DFT results

According to r2SCAN meta-GGA, Ra2YbTaO6 (space group #225) has an unsigned on-site spin magnetic moment (Yb, w/ SOC) of 0.86 μB and a total spin mag. moment incl. SO coupling of 0.91 μB per formula unit.